InGaZnO4 (R3m) with W on 25% of the In sites (3.1×10²¹ cm⁻³), crystal with Ga and Zn in separate layers, periodic array of neutral dopants, at the undoped r2SCAN lattice, no spin-orbit coupling by HSE06 on r2SCAN geometries (remark: not checked against measurements; dopant states pin the Fermi level, so the carrier count is an estimate) → conduction electron group velocity as a fraction of the undoped band's at the filling level for one electron per dopant atom, corrected for folding by the dopant superlattice 0.97, conduction-band unfolding weight at the nominal Fermi energy for one electron per impurity 94 %, projection of the conduction band onto W atoms at the Fermi energy for one electron per dopant atom 2.7 %, site-projected conduction-band weight (replaced atom, before doping, at the level reached with one electron per dopant) 5.7 %
P63mc phase of GaN incorporating 1.2×10²¹ Se atoms per cm³ in place of 2.78% of its N atoms, periodic array of neutral dopants, at the undoped r2SCAN lattice, no spin-orbit coupling by LAK on r2SCAN geometries (remark: not checked against measurements) → band velocity renormalization v/v_undoped at the Fermi surface (corrected for Brillouin-zone folding) 0.99, Bloch character of the unfolded band at the Fermi energy 93 %, fraction of the band's weight on selenium at the Fermi surface 0.7 %, projection of the pristine host band onto the atom the dopant replaces, at the Fermi surface 1.7 %
P-substituted 3C-SiC (F-43m) at a doping level of 3.0×10²¹ atoms/cm³ (6.25% of Si lattice positions), periodic array of neutral dopants, at the undoped r2SCAN lattice, no spin-orbit coupling by LAK on r2SCAN geometries (remark: not checked against measurements) → band velocity renormalization v/v_undoped at the Fermi surface (corrected for Brillouin-zone folding) 0.98, Bloch character of the unfolded band at the Fermi energy 98 %, fraction of the band's weight on phosphorus at the Fermi surface 9.6 %, projection of the pristine host band onto the atom the dopant replaces, at the Fermi surface 4.8 %
As-substituted 3C-SiC (F-43m) at a doping level of 1.8×10²¹ atoms/cm³ (3.7% of C lattice positions), periodic array of neutral dopants, at the undoped r2SCAN lattice, no spin-orbit coupling by HSE06 on r2SCAN geometries (remark: not checked against measurements) → band velocity renormalization v/v_undoped at the Fermi surface (corrected for Brillouin-zone folding) 1.02, Bloch character of the unfolded band at the Fermi energy 91 %, fraction of the band's weight on arsenic at the Fermi surface 3.2 %, projection of the pristine host band onto the atom the dopant replaces, at the Fermi surface 1.2 %
Ga-doped Si (Fd-3m, 2.3×10²⁰ cm⁻³, 0.463 at.% substitutional Ga), periodic array of neutral dopants, at the undoped r2SCAN lattice, no spin-orbit coupling by TASK on r2SCAN geometries (remark: not checked against measurements) → band velocity renormalization v/v_undoped at the Fermi surface (corrected for Brillouin-zone folding) 0.97, Bloch character of the unfolded band at the Fermi energy 90 %, fraction of the band's weight on gallium at the Fermi surface 3.1 %, projection of the pristine host band onto the atom the dopant replaces, at the Fermi surface 0.5 %
Ga-doped SiGe (F-43m, 3.7×10²⁰ cm⁻³, 1.56% of Ge sites substituted), ordered alloy, periodic array of neutral dopants, at the undoped r2SCAN lattice, no spin-orbit coupling by TASK on r2SCAN geometries (remark: not checked against measurements) → band velocity renormalization v/v_undoped at the Fermi surface (corrected for Brillouin-zone folding) 0.99, Bloch character of the unfolded band at the Fermi energy 95 %, fraction of the band's weight on gallium at the Fermi surface 2.7 %, projection of the pristine host band onto the atom the dopant replaces, at the Fermi surface 1.0 %
C-doped Si (Fd-3m, 3.9×10²⁰ cm⁻³, 0.781 at.% substitutional C), periodic array of neutral dopants, at the undoped r2SCAN lattice, no spin-orbit coupling by r2SCAN meta-GGA (remark: not checked against measurements) → conduction electron group velocity as a fraction of the undoped band's at the filling level for one electron per dopant atom, corrected for folding by the dopant superlattice 0.97, conduction-band unfolding weight at the nominal Fermi energy for one electron per impurity 93 %, projection of the conduction band onto C atoms at the Fermi energy for one electron per dopant atom 1.6 %, site-projected conduction-band weight (replaced atom, before doping, at the level reached with one electron per dopant) 0.8 %
P63mc phase of ZnO incorporating 1.2×10²¹ Ga atoms per cm³ in place of 2.78% of its Zn atoms, periodic array of neutral dopants, at the undoped r2SCAN lattice, no spin-orbit coupling by HSE06 on r2SCAN geometries (remark: not checked against measurements) → band velocity renormalization v/v_undoped at the Fermi surface (corrected for Brillouin-zone folding) 1.02, Bloch character of the unfolded band at the Fermi energy 98 %, fraction of the band's weight on gallium at the Fermi surface 2.3 %, projection of the pristine host band onto the atom the dopant replaces, at the Fermi surface 1.3 %
2H-WSe2 (P63/mmc) with V on 2% of the W sites (3.2×10²⁰ cm⁻³), bulk layered crystal, periodic array of neutral dopants, at the undoped r2SCAN+rVV10 lattice, no spin-orbit coupling by r2SCAN on r2SCAN+rVV10 geometries (remark: not checked against measurements) → band velocity renormalization v/v_undoped at the Fermi surface (corrected for Brillouin-zone folding) 0.94, Bloch character of the unfolded band at the Fermi energy 77 %, fraction of the band's weight on vanadium at the Fermi surface 11 %, projection of the pristine host band onto the atom the dopant replaces, at the Fermi surface 1.4 %
P-substituted InAs (F-43m, As-site dopant fraction 6.25%, dopant concentration 1.1×10²¹ cm⁻³), periodic array of neutral dopants, at the undoped r2SCAN+rVV10 lattice, no spin-orbit coupling by LAK on r2SCAN geometries (remark: not checked against measurements) → conduction electron group velocity as a fraction of the undoped band's at the filling level for one electron per dopant atom, corrected for folding by the dopant superlattice 0.99, conduction-band unfolding weight at the nominal Fermi energy for one electron per impurity 100 %, projection of the conduction band onto P atoms at the Fermi energy for one electron per dopant atom 3.3 %, site-projected conduction-band weight (replaced atom, before doping, at the level reached with one electron per dopant) 2.9 %
SnO2 (tetragonal, P42/mnm) with 2.08% S occupancy of the O site (1.1×10²¹ cm⁻³), periodic array of neutral dopants, at the undoped r2SCAN lattice, site symmetry m, no spin-orbit coupling by HSE06 on r2SCAN geometries (remark: not checked against measurements; another form is close in energy, and other methods may prefer it) → conduction electron group velocity as a fraction of the undoped band's at the filling level for one electron per dopant atom, corrected for folding by the dopant superlattice 1, conduction-band unfolding weight at the nominal Fermi energy for one electron per impurity 96 %, projection of the conduction band onto S atoms at the Fermi energy for one electron per dopant atom 1.6 %, site-projected conduction-band weight (replaced atom, before doping, at the level reached with one electron per dopant) 0.9 %
Si3Ge (space group P-4m2) with 12.5% of the Ge atoms replaced by In (1.5×10²¹ cm⁻³), ordered alloy, periodic array of neutral dopants, at the undoped r2SCAN lattice, no spin-orbit coupling by HSE06 on r2SCAN geometries (remark: not checked against measurements; the mass is rough, as the band is strongly mixed) → band velocity renormalization v/v_undoped at the Fermi surface (corrected for Brillouin-zone folding) 1
Fd-3m silicon host with thallium impurities at 3.12% occupancy of the Si site (1.5×10²¹ cm⁻³), periodic array of neutral dopants, at the undoped r2SCAN lattice, no spin-orbit coupling by r2SCAN meta-GGA (remark: not checked against measurements; the mass is rough, as the band is strongly mixed) → band velocity renormalization v/v_undoped at the Fermi surface (corrected for Brillouin-zone folding) 1
SnO2 (P42/mnm) with H on 1.04% of the O sites (5.7×10²⁰ cm⁻³), periodic array of neutral dopants, at the undoped r2SCAN lattice, no spin-orbit coupling by LAK on r2SCAN geometries (remark: not checked against measurements) → band velocity renormalization v/v_undoped at the Fermi surface (corrected for Brillouin-zone folding) 0.89, Bloch character of the unfolded band at the Fermi energy 92 %, fraction of the band's weight on hydrogen at the Fermi surface 0.4 %, projection of the pristine host band onto the atom the dopant replaces, at the Fermi surface 0.4 %
P-4m2 phase of Si3Ge with arsenic substituted for 6.25% of its germanium atoms (7.5×10²⁰ dopants per cm³), ordered alloy, periodic array of neutral dopants, at the undoped r2SCAN lattice, no spin-orbit coupling by LAK on r2SCAN geometries (remark: not checked against measurements) → band velocity renormalization v/v_undoped at the Fermi surface (corrected for Brillouin-zone folding) 0.99, Bloch character of the unfolded band at the Fermi energy 93 %, fraction of the band's weight on arsenic at the Fermi surface 4.6 %, projection of the pristine host band onto the atom the dopant replaces, at the Fermi surface 1.6 %
InGaZnO4:Si (R3m, 11.1% substitution on the Ga site, [Si] = 1.4×10²¹ cm⁻³), crystal with Ga and Zn in separate layers, periodic array of neutral dopants, at the undoped r2SCAN lattice, no spin-orbit coupling by r2SCAN meta-GGA (remark: not checked against measurements) → band velocity renormalization v/v_undoped at the Fermi surface (corrected for Brillouin-zone folding) 0.99, Bloch character of the unfolded band at the Fermi energy 98 %, fraction of the band's weight on silicon at the Fermi surface 0.9 %, projection of the pristine host band onto the atom the dopant replaces, at the Fermi surface 1.8 %
Si (Fd-3m) with Sb on 0.781% of the Si sites (3.9×10²⁰ cm⁻³), periodic array of neutral dopants, at the undoped r2SCAN lattice, no spin-orbit coupling by r2SCAN meta-GGA (remark: not checked against measurements) → band velocity renormalization v/v_undoped at the Fermi surface (corrected for Brillouin-zone folding) 1, Bloch character of the unfolded band at the Fermi energy 97 %, fraction of the band's weight on antimony at the Fermi surface 3.2 %, projection of the pristine host band onto the atom the dopant replaces, at the Fermi surface 0.8 %
InGaZnO4:B (R3m, 25% substitution on the Ga site, [B] = 3.1×10²¹ cm⁻³), crystal with Ga and Zn in separate layers, periodic array of neutral dopants, at the undoped r2SCAN lattice, site symmetry 3m, no spin-orbit coupling by LAK on r2SCAN geometries (remark: not checked against measurements) → conduction electron group velocity as a fraction of the undoped band's at the filling level for one electron per dopant atom, corrected for folding by the dopant superlattice 0.85, conduction-band unfolding weight at the nominal Fermi energy for one electron per impurity 51 %, projection of the conduction band onto B atoms at the Fermi energy for one electron per dopant atom 3.0 %, site-projected conduction-band weight (replaced atom, before doping, at the level reached with one electron per dopant) 4.5 %
SnO2 (P42/mnm) with Ge on 3.12% of the Sn sites (8.6×10²⁰ cm⁻³), periodic array of neutral dopants, at the undoped r2SCAN lattice, no spin-orbit coupling by HSE06 on r2SCAN geometries (remark: not checked against measurements) → conduction electron group velocity as a fraction of the undoped band's at the filling level for one electron per dopant atom, corrected for folding by the dopant superlattice 1, conduction-band unfolding weight at the nominal Fermi energy for one electron per impurity 99 %, projection of the conduction band onto Ge atoms at the Fermi energy for one electron per dopant atom 1.9 %, site-projected conduction-band weight (replaced atom, before doping, at the level reached with one electron per dopant) 1.8 %
Zn-doped InAs (F-43m, 5.6×10²⁰ cm⁻³, 3.12% of In sites substituted), periodic array of neutral dopants, at the undoped r2SCAN+rVV10 lattice, no spin-orbit coupling by TASK on r2SCAN geometries (remark: not checked against measurements) → band velocity renormalization v/v_undoped at the Fermi surface (corrected for Brillouin-zone folding) 0.99, Bloch character of the unfolded band at the Fermi energy 98 %, fraction of the band's weight on zinc at the Fermi surface 1.6 %, projection of the pristine host band onto the atom the dopant replaces, at the Fermi surface 0.8 %
InGaZnO4 (R3m) with Sc on 25% of the Ga sites (3.1×10²¹ cm⁻³), crystal with Ga and Zn in separate layers, periodic array of neutral dopants, at the undoped r2SCAN lattice, no spin-orbit coupling by r2SCAN meta-GGA (remark: not checked against measurements) → conduction electron group velocity as a fraction of the undoped band's at the filling level for one electron per dopant atom, corrected for folding by the dopant superlattice 1.02, conduction-band unfolding weight at the nominal Fermi energy for one electron per impurity 92 %, projection of the conduction band onto Sc atoms at the Fermi energy for one electron per dopant atom 1.3 %, site-projected conduction-band weight (replaced atom, before doping, at the level reached with one electron per dopant) 4.3 %
GaN (P63mc) with Sn on 2.08% of the Ga sites (9.2×10²⁰ cm⁻³), periodic array of neutral dopants, at the undoped r2SCAN lattice, no spin-orbit coupling by r2SCAN meta-GGA (remark: not checked against measurements) → band velocity renormalization v/v_undoped at the Fermi surface (corrected for Brillouin-zone folding) 0.95, Bloch character of the unfolded band at the Fermi energy 81 %, fraction of the band's weight on tin at the Fermi surface 6.8 %, projection of the pristine host band onto the atom the dopant replaces, at the Fermi surface 0.7 %
Si-substituted GaAs (F-43m, Ga-site dopant fraction 6.25%, dopant concentration 1.4×10²¹ cm⁻³), periodic array of neutral dopants, at the undoped r2SCAN lattice, no spin-orbit coupling by r2SCAN meta-GGA (remark: not checked against measurements) → band velocity renormalization v/v_undoped at the Fermi surface (corrected for Brillouin-zone folding) 0.99, Bloch character of the unfolded band at the Fermi energy 92 %, fraction of the band's weight on silicon at the Fermi surface 6.8 %, projection of the pristine host band onto the atom the dopant replaces, at the Fermi surface 3.9 %
As-substituted 3C-SiC (F-43m) at a doping level of 3.0×10²¹ atoms/cm³ (6.25% of C lattice positions), periodic array of neutral dopants, at the undoped r2SCAN lattice, no spin-orbit coupling by TASK on r2SCAN geometries (remark: not checked against measurements) → band velocity renormalization v/v_undoped at the Fermi surface (corrected for Brillouin-zone folding) 1.03, Bloch character of the unfolded band at the Fermi energy 79 %, fraction of the band's weight on arsenic at the Fermi surface 4.9 %, projection of the pristine host band onto the atom the dopant replaces, at the Fermi surface 1.6 %